Simulation summary

V–Ag pair (neutral atoms, isolated), lowest electronic state found, head-on collision, by centre-of-mass energy by scalar-relativistic MP2 (remark: not checked against measurements; less sure, as one determinant describes the pair poorly) -> classical turning point at 1 eV 1.918 Å, classical turning point at 3 eV 1.790 Å
polar orthorhombic (Pca21) ZrO₂ with In on 6.25% of the cation sites and Nb on 6.25% of the cation sites, stress-free, one quasi-random Zr28In2Nb2O64 cell, single domain, axis 1 the long one and 3 along the polarization as counted from fluorite by DFT (LDA) (remark: not checked against measurements) -> C11 382 GPa, C22 384 GPa, C33 365 GPa, C23 132 GPa, C13 121 GPa, C12 159 GPa
interstitial F in amorphous In-Ga-Zn oxide (In:Ga:Zn = 2:1:1), at a site where it rests at charge -1 as a fluoride ion, with F bonded to Zn at 2.10 Å, Zn at 2.19 Å, In at 2.26 Å, Fermi level at the conduction band minimum, against ½F2 by HSE06 (relaxed in HSE06) (remark: a learned potential made the glass; not checked against measurements; one site in one model) -> formation energy in charge state -1 -2.92 eV
monoclinic gallium sesquioxide, nitrogen-vacancy pair (N_O–Va_Ga), in its lowest form at each charge by DFT (r2SCAN) (remark: not checked against measurements) -> lowest principal value of the elastic dipole tensor for q = +4, E_F = E_VBM (positive = expansive) 1.2 eV, middle of the three eigenvalues of the elastic dipole P, charge state q = +4, Fermi level pinned at the VBM, P > 0 for expansion 3.2 eV, largest elastic dipole eigenvalue at charge +4, Fermi energy at the valence-band maximum (positive if the lattice expands) 7.6 eV
m-hafnium(IV) oxide, carbon-silicon pair (C_O–Si_Hf), in its lowest form at each charge by hybrid DFT (HSE06) (remark: the supercell may bias an open shell's anisotropy; not checked against measurements) -> change in charged-state formation energy at E_F = VBM, q = +3, hydrostatic ΔV/V = -1.5% 0 meV, change in charged-state formation energy at E_F = VBM, q = +3, hydrostatic ΔV/V = +1.5% -50 meV, formation enthalpy change of the defect in charge state +3 with -2% equibiaxial strain in the (001) plane, Fermi energy at the valence-band edge -46 meV, formation enthalpy change of the defect in charge state +3 with +2% equibiaxial strain in the (001) plane, Fermi energy at the valence-band edge -207 meV, ΔE^f (q = +3, E_F = E_v, σ ∥ [100], ε = -1%) 17 meV, ΔE^f (q = +3, E_F = E_v, σ ∥ [100], ε = +1%) -30 meV
amorphous Al₂O₃ with a surface OH density of 7.2 nm⁻², C atom (bonded to 2 O and C) of intact adsorbed EtCOOH, coverage 0.90 per nm² by r2SCAN on r2SCAN+rVV10 geometries (remark: one small patch, and a learned potential made the glass; the surface is metastable, as it has a lower form) -> Q_Bader of C (ground state) 1.63 e
polar orthorhombic (Pca21) ZrO2 with Ce on 12.5% of the cation sites, stress-free, one quasi-random Zr28Ce4O64 cell, uniform polarization reversal with oxygen crossing the cation planes, through Pbcm by DFT-PBEsol (remark: not checked against measurements) -> barrier height for polarization switching 135.1 meV per formula unit, energy of the switched state referenced to the as-built state, dopants staying on the same sites -0.2 meV per formula unit, spontaneous polarization P_s (half the switched charge along c) 71.0 μC/cm2
beta-trisilicon tetranitride, silver in an interstitial position, net spin 1 μB at charge 0 and 0 μB at charge -1 by HSE06 + one-dimensional multiphonon theory (remark: depends on where the coupling is taken; such values missed their lab check badly, and real capture can be far faster) -> direct multiphonon-emission cross section for conduction-band electron capture at 300 K, q = 0 1.4e-15 cm², direct multiphonon-emission cross section for conduction-band electron capture at 150 K, q = 0 1.8e-15 cm², direct multiphonon-emission cross section for conduction-band electron capture at 450 K, q = 0 1.2e-15 cm², electron capture coefficient C_n at 300 K by direct multiphonon capture, initial charge state 0 1.9e-08 cm³/s, activation energy of the electron capture cross-section near 300 K, charge state 0 -0.01 eV